Simulation summary

At the r2SCAN+rVV10 level, monoclinic Ca6Te5 (space group C2/m, #12) (temp. 600 K) shows an upper cut-off frequency enclosing 50% of the integrated spectral thermal conductivity κ(ω) for 100 nm grains of 51 1/cm and an upper cut-off frequency enclosing 90% of the integrated spectral thermal conductivity κ(ω) for 100 nm grains of 90 1/cm.